{"formula": "cubic Ir16Sc6Si7", "sg": "Fm-3m", "xc": "DFT-r2SCAN", "mass density [g/cm³]": 13.56, "E_compound − E_competing phases [meV per atom]": 81, "energy of cohesion [eV per atom]": 6.77, "N(EF) [per eV per atom]": 0.39}
{"formula": "hexagonal GaCuP", "sg": "P63/mmc", "xc": "r2SCAN+rVV10", "mass density [g/cm³]": 6.04, "E_compound − E_competing phases [meV per atom]": 323, "energy of cohesion [eV per atom]": 3.59, "N(EF) [per eV per atom]": 0.31}
{"formula": "Cs2Zn3Sn2", "sg": "R-3m", "xc": "DFT-r2SCAN", "mass density [g/cm³]": 3.63, "E_compound − E_competing phases [meV per atom]": 156, "energy of cohesion [eV per atom]": 1.83}
{"formula": "Ca2PN3", "sg": "Cmce", "xc": "DFT-r2SCAN", "mass density [g/cm³]": 3.38, "E_compound − E_competing phases [meV per atom]": -228, "energy of cohesion [eV per atom]": 4.98}
{"formula": "trigonal PO", "sg": "P-3m1", "xc": "r2SCAN+rVV10", "mass density [g/cm³]": 2.30, "E_compound − E_competing phases [meV per atom]": 621, "energy of cohesion [eV per atom]": 4.09}
{"formula": "orthorhombic Ir27Ni18PaTh8", "sg": "Amm2", "xc": "DFT-r2SCAN", "mass density [g/cm³]": 16.05, "E_compound − E_competing phases [meV per atom]": 18, "energy of cohesion [eV per atom]": 6.67, "N(EF) [per eV per atom]": 0.67}
{"formula": "trigonal MnZnO2", "sg": "P3m1", "xc": "r2SCAN+U", "mass density [g/cm³]": 5.04, "E_compound − E_competing phases [meV per atom]": 13}
{"formula": "monoclinic Ga3MoZr", "sg": "C2/c", "xc": "DFT-PBEsol", "mass density [g/cm³]": 8.04, "N(EF) [per eV per atom]": 0.48}
{"formula": "triclinic GeSb2S7", "sg": "P-1", "xc": "r2SCAN+rVV10", "mass density [g/cm³]": 2.99, "E_compound − E_competing phases [meV per atom]": 93, "energy of cohesion [eV per atom]": 3.30}
{"formula": "cubic Ga2PtPd3Sc2", "sg": "Pn-3m", "xc": "DFT-r2SCAN", "mass density [g/cm³]": 9.69, "energy of cohesion [eV per atom]": 4.89, "N(EF) [per eV per atom]": 0.444}
{"formula": "monoclinic Mo2Fe2CdO10", "sg": "P21/c", "xc": "r2SCAN+U", "mass density [g/cm³]": 4.93, "E_compound − E_competing phases [meV per atom]": 61}
{"formula": "SrY2BiSe6", "sg": "P21/c", "xc": "DFT-r2SCAN", "mass density [g/cm³]": 5.85, "E_compound − E_competing phases [meV per atom]": 62, "energy of cohesion [eV per atom]": 4.39}
{"formula": "Mg2MnWN4", "sg": "Pmma", "xc": "DFT-r2SCAN", "mass density [g/cm³]": 7.39, "E_compound − E_competing phases [meV per atom]": 142, "energy of cohesion [eV per atom]": 5.04}
{"formula": "NiCoS2", "sg": "P3m1", "xc": "r2SCAN+rVV10", "mass density [g/cm³]": 4.65, "energy of cohesion [eV per atom]": 4.39, "N(EF) [per eV per atom]": 0.71}
{"formula": "FeGaAl", "sg": "Cm", "xc": "DFT-r2SCAN", "mass density [g/cm³]": 6.40, "E_compound − E_competing phases [meV per atom]": 102, "energy of cohesion [eV per atom]": 3.78, "N(EF) [per eV per atom]": 0.28}
{"formula": "orthorhombic IrNbTe4", "sg": "Pmn21", "case": "spin polarisation off", "xc": "r2SCAN+rVV10", "mass density [g/cm³]": 8.27, "energy of cohesion [eV per atom]": 4.52, "N(EF) [per eV per atom]": 0.103}
{"formula": "Mg3Fe12Ni8B6", "sg": "Fm-3m", "xc": "DFT-r2SCAN", "mass density [g/cm³]": 6.90, "E_compound − E_competing phases [meV per atom]": 80, "energy of cohesion [eV per atom]": 4.83, "N(EF) [per eV per atom]": 0.66}
{"formula": "SrCo2GeO6", "sg": "Ama2", "xc": "r2SCAN+U", "mass density [g/cm³]": 5.11, "E_compound − E_competing phases [meV per atom]": -12}
{"formula": "monoclinic IrCr2Se5", "sg": "P21/m", "xc": "r2SCAN+rVV10", "mass density [g/cm³]": 7.25, "E_compound − E_competing phases [meV per atom]": 14, "energy of cohesion [eV per atom]": 4.24}
{"formula": "monoclinic IrNi2O5", "sg": "Pc", "xc": "r2SCAN+U", "mass density [g/cm³]": 8.03, "E_compound − E_competing phases [meV per atom]": 69, "N(EF) [per eV per atom]": 0.19}
{"formula": "monoclinic TaTi2C", "sg": "P21/m", "case": "spin polarisation off", "xc": "DFT-r2SCAN", "mass density [g/cm³]": 8.17, "energy of cohesion [eV per atom]": 6.73, "N(EF) [per eV per atom]": 0.601}
{"formula": "K3SiTe3", "sg": "C2/m", "xc": "DFT-r2SCAN", "mass density [g/cm³]": 3.32, "E_compound − E_competing phases [meV per atom]": -84, "energy of cohesion [eV per atom]": 2.99, "measured": "density 3.37 g/cm³ (monoclinic, calculated from X-ray cell)"}
{"formula": "rhombohedral VMnO2", "sg": "R-3m", "xc": "r2SCAN+U", "mass density [g/cm³]": 5.45, "E_compound − E_competing phases [meV per atom]": 66}
{"formula": "triclinic NiZnSb2O5", "sg": "P-1", "xc": "r2SCAN+U+rVV10", "mass density [g/cm³]": 5.58, "E_compound − E_competing phases [meV per atom]": 78}
{"formula": "hexagonal Rh4Al2FeMnO12", "sg": "P-6m2", "xc": "r2SCAN+U", "mass density [g/cm³]": 6.20}
{"formula": "monoclinic MgYLaO4", "sg": "P21/c", "xc": "DFT-r2SCAN", "mass density [g/cm³]": 5.30, "E_compound − E_competing phases [meV per atom]": 108, "energy of cohesion [eV per atom]": 6.46}
{"formula": "orthorhombic AuCuGeSe3", "sg": "Pna21", "xc": "r2SCAN+rVV10", "mass density [g/cm³]": 6.96, "E_compound − E_competing phases [meV per atom]": 93, "energy of cohesion [eV per atom]": 3.50}
{"formula": "orthorhombic PdBaAs2", "sg": "Cmmm", "xc": "DFT-r2SCAN", "mass density [g/cm³]": 6.61, "energy of cohesion [eV per atom]": 3.84, "N(EF) [per eV per atom]": 0.36}
{"formula": "CaTiC", "sg": "Cmme", "xc": "DFT-r2SCAN", "mass density [g/cm³]": 2.63, "E_compound − E_competing phases [meV per atom]": 39, "energy of cohesion [eV per atom]": 5.41, "N(EF) [per eV per atom]": 0.59}
{"formula": "orthorhombic WMn2O5", "sg": "Immm", "xc": "r2SCAN+U", "mass density [g/cm³]": 5.55, "E_compound − E_competing phases [meV per atom]": 204}
{"formula": "CdFe4V2O12", "sg": "P1", "xc": "r2SCAN+U", "mass density [g/cm³]": 4.50, "E_compound − E_competing phases [meV per atom]": 73}
{"formula": "HfFe3As4", "sg": "Pm", "xc": "DFT-r2SCAN", "mass density [g/cm³]": 8.15, "E_compound − E_competing phases [meV per atom]": 90, "energy of cohesion [eV per atom]": 4.26, "N(EF) [per eV per atom]": 0.47}